Simulation summary

NpCu₄Al₈ in I4/mmm, #139 by r²SCAN → electron occupation of the 3p subshell per aluminum atom 2.3, EF-referenced center of mass of the occupied Al 3p partial DOS -4.32 eV
Zr₆GaBi in Pm3̄, #200 by r²SCAN → electron occupation of the 6s subshell per bismuth atom 1.5, EF-referenced center of mass of the occupied Bi 6s partial DOS -11.97 eV, electron occupation of the 6p subshell per bismuth atom 3.5, EF-referenced center of mass of the occupied Bi 6p partial DOS -3.84 eV
CaBi₂Ta₂O₉ in C2/m, #12 by r²SCAN → electron occupation of the 2p subshell per oxygen atom 5.0, occupied O 2p band center relative to the valence band maximum -2.48 eV
Tl₂CdSnTe₄ in I4̄2m, #121 by r²SCAN+rVV10 → electron occupation of the 6s subshell per thallium atom 1.9, occupied Tl 6s band center relative to the valence band maximum -4.97 eV, electron occupation of the 6p subshell per thallium atom 1.1, electron occupation of the 4d subshell per cadmium atom 10, occupied Cd 4d band center relative to the valence band maximum -8.63 eV, electron occupation of the 5s subshell per tin atom 1.4
Ca₂Rh₄ZnSb₃ in P4̄m2, #115 by r²SCAN → electron occupation of the 5p subshell per antimony atom 3.6, EF-referenced center of mass of the occupied Sb 5p partial DOS -3.89 eV
ZnInGa3 in I4mm by r²SCAN → electron occupation of the 3d subshell per zinc atom 9.9, EF-referenced center of mass of the occupied Zn 3d partial DOS -7.85 eV, electron occupation of the 5s subshell per indium atom 1.5, EF-referenced center of mass of the occupied In 5s partial DOS -4.09 eV, electron occupation of the 5p subshell per indium atom 1.5, EF-referenced center of mass of the occupied In 5p partial DOS -3.82 eV
Rb₂AuNpO₆ in I4/mmm, #139 by r²SCAN → electron occupation of the 4p subshell per rubidium atom 6.0, occupied Rb 4p band center relative to the valence band maximum -9.44 eV, electron occupation of the 5d subshell per gold atom 8.7, occupied Au 5d band center relative to the valence band maximum -4.08 eV, electron occupation of the 6d subshell per neptunium atom 1.8, occupied Np 6d band center relative to the valence band maximum -3.89 eV
Y₅Ag in C2/m, #12 by r²SCAN → electron occupation of the 4d subshell per yttrium atom 2.1, EF-referenced center of mass of the occupied Y 4d partial DOS -1.00 eV, electron occupation of the 4d subshell per silver atom 9.7, EF-referenced center of mass of the occupied Ag 4d partial DOS -5.15 eV
La₆FeTe₂ in P6̄2m, #189 by r²SCAN+rVV10 → electron occupation of the 5s subshell per tellurium atom 1.6, EF-referenced center of mass of the occupied Te 5s partial DOS -12.05 eV, electron occupation of the 5p subshell per tellurium atom 4.3, EF-referenced center of mass of the occupied Te 5p partial DOS -3.94 eV
Bi₂InO₅ in Pnma, #62 by r²SCAN → electron occupation of the 5p subshell per indium atom 0.7, EF-referenced center of mass of the occupied In 5p partial DOS -4.03 eV, electron occupation of the 2p subshell per oxygen atom 4.9, EF-referenced center of mass of the occupied O 2p partial DOS -3.18 eV
Zr₂Mn₄Ga₃C₃ in C2/c, #15 by r²SCAN → electron occupation of the 4p subshell per gallium atom 2.4, EF-referenced center of mass of the occupied Ga 4p partial DOS -3.80 eV, electron occupation of the 2p subshell per carbon atom 3.4, EF-referenced center of mass of the occupied C 2p partial DOS -4.28 eV
Ti2Ta5 in I4/mmm by r²SCAN → electron occupation of the 3d subshell per titanium atom 2.9, EF-referenced center of mass of the occupied Ti 3d partial DOS -1.10 eV, electron occupation of the 5d subshell per tantalum atom 4.1, EF-referenced center of mass of the occupied Ta 5d partial DOS -1.71 eV
Ag₂Au₂Zn₃ in C2/m, #12 by r²SCAN → electron occupation of the 4d subshell per silver atom 9.9, EF-referenced center of mass of the occupied Ag 4d partial DOS -5.06 eV, electron occupation of the 5d subshell per gold atom 9.8, EF-referenced center of mass of the occupied Au 5d partial DOS -5.02 eV, electron occupation of the 3d subshell per zinc atom 10, EF-referenced center of mass of the occupied Zn 3d partial DOS -7.85 eV
BaCaSn in P6̄2m, #189 by r²SCAN → electron occupation of the 5p subshell per barium atom 6.0, EF-referenced center of mass of the occupied Ba 5p partial DOS -14.19 eV, electron occupation of the 5s subshell per tin atom 1.7, EF-referenced center of mass of the occupied Sn 5s partial DOS -6.74 eV, electron occupation of the 5p subshell per tin atom 4.5, EF-referenced center of mass of the occupied Sn 5p partial DOS -1.32 eV
Ce₃RhPt₂InPb₂ in Amm2, #38 by r²SCAN → electron occupation of the 5d subshell per platinum atom 8.9, EF-referenced center of mass of the occupied Pt 5d partial DOS -3.40 eV, electron occupation of the 5s subshell per indium atom 1.1, EF-referenced center of mass of the occupied In 5s partial DOS -5.73 eV, electron occupation of the 5p subshell per indium atom 2.0, EF-referenced center of mass of the occupied In 5p partial DOS -2.31 eV
K₂NaPu₃O₁₂ in R3̄m, #166 by r²SCAN+U → electron occupation of the 3p subshell per potassium atom 6.0, occupied K 3p band center relative to the valence band maximum -11.78 eV, electron occupation of the 6d subshell per plutonium atom 1.6, occupied Pu 6d band center relative to the valence band maximum -3.50 eV, electron occupation of the 5f subshell per plutonium atom 4.8, occupied Pu 5f band center relative to the valence band maximum -2.03 eV
K₄AgU₃S₈ in R3̄m, #166 by r²SCAN+rVV10 → electron occupation of the 3p subshell per potassium atom 6.0, EF-referenced center of mass of the occupied K 3p partial DOS -14.63 eV, electron occupation of the 4d subshell per silver atom 9.9, EF-referenced center of mass of the occupied Ag 4d partial DOS -3.67 eV, electron occupation of the 6d subshell per uranium atom 2.3, electron occupation of the 5f subshell per uranium atom 2.9
HfNiCuAl in P6̄m2, #187 by r²SCAN → electron occupation of the 5d subshell per hafnium atom 3.2, EF-referenced center of mass of the occupied Hf 5d partial DOS -2.60 eV, electron occupation of the 3d subshell per nickel atom 8.8, EF-referenced center of mass of the occupied Ni 3d partial DOS -2.19 eV, electron occupation of the 3d subshell per copper atom 9.6, EF-referenced center of mass of the occupied Cu 3d partial DOS -3.89 eV
La₄SI₅ in C2/m, #12 by r²SCAN+rVV10 → electron occupation of the 5d subshell per lanthanum atom 2.2, electron occupation of the 4f subshell per lanthanum atom 0.2, EF-referenced center of mass of the occupied La 4f partial DOS -2.62 eV, electron occupation of the 3p subshell per sulfur atom 4.2, EF-referenced center of mass of the occupied S 3p partial DOS -5.00 eV, electron occupation of the 5p subshell per iodine atom 5.2
KNa₂Tl₃Br₆ in C2/m, #12 by r²SCAN+rVV10 → electron occupation of the 3p subshell per potassium atom 6.0, occupied K 3p band center relative to the valence band maximum -12.34 eV, electron occupation of the 6s subshell per thallium atom 1.9, occupied Tl 6s band center relative to the valence band maximum -3.59 eV, electron occupation of the 6p subshell per thallium atom 0.8, electron occupation of the 4p subshell per bromine atom 5.6
Sc₆AsSe₂S₃ in C2/m, #12 by r²SCAN → electron occupation of the 4p subshell per selenium atom 4.8, EF-referenced center of mass of the occupied Se 4p partial DOS -4.85 eV, electron occupation of the 3p subshell per sulfur atom 4.8, EF-referenced center of mass of the occupied S 3p partial DOS -5.74 eV
KLiNp₂Cl₈ in P1̄, #2 by r²SCAN+U → electron occupation of the 3p subshell per potassium atom 6.0, occupied K 3p band center relative to the valence band maximum -12.81 eV, electron occupation of the 6d subshell per neptunium atom 1.6, electron occupation of the 5f subshell per neptunium atom 4.2, occupied Np 5f band center relative to the valence band maximum -0.42 eV, electron occupation of the 3p subshell per chlorine atom 5.5
CsYCdCl₆ in P312, #149 by r²SCAN+rVV10 → electron occupation of the 5p subshell per cesium atom 6.0, occupied Cs 5p band center relative to the valence band maximum -5.61 eV, electron occupation of the 4d subshell per yttrium atom 1.6, electron occupation of the 4d subshell per cadmium atom 10, occupied Cd 4d band center relative to the valence band maximum -6.16 eV, electron occupation of the 3p subshell per chlorine atom 5.6
FrRb₂Br₃ in P3̄m1, #164 by r²SCAN+rVV10 → electron occupation of the 4p subshell per rubidium atom 6.0, occupied Rb 4p band center relative to the valence band maximum -8.71 eV, electron occupation of the 4p subshell per bromine atom 5.8, occupied Br 4p band center relative to the valence band maximum -0.35 eV